Formula; Space group; Case; Theory; Result
TiPdNiAu; I-4m2, tetragonal; (100) surface, 5.8 Å film; DFT-r2SCAN; density of states within about 0.2 eV of the Fermi level 0.885 states/eV per atom
Co3PtPd; R3m, rhombohedral; (11-20) surface, 6.6 Å film; DFT-PBEsol; "density of states within about 0.2 eV of the Fermi level 1.132 states/eV per atom; spin polarisation near the Fermi level -63.79 %; largest spin moment on one atom 2.047 μB"
Fe4Co3; R-3m; -; DFT (LDA); "density of states within about 0.2 eV of the Fermi level 0.837 states/eV per atom; spin polarisation near the Fermi level -60.50 %; largest spin moment on one atom 2.631 μB"
RhCu4Al5; -; (110) slab, about 9 Å thick ({310} on the underlying cubic axes), with Ag for the outermost Cu; MGGAC; density of states within about 0.2 eV of the Fermi level 0.316 states/eV per atom
Ta2NbMo5; I4/mmm, tetragonal; -; HSE12s; density of states within about 0.2 eV of the Fermi level 0.449 states/eV per atom
Ba8AuIn2; C2/m; (001) surface, 7.6 Å film; r2SCAN+SOC; density of states within about 0.2 eV of the Fermi level 1.120 states/eV per atom
Mg2Pd3Sn2; R3m, rhombohedral; -; r2SCAN+SOC; density of states within about 0.2 eV of the Fermi level 0.371 states/eV per atom
Mo3Ru2Ni; P-6m2; (11-20) surface, 8.2 Å film; DFT (LDA); density of states within about 0.2 eV of the Fermi level 1.081 states/eV per atom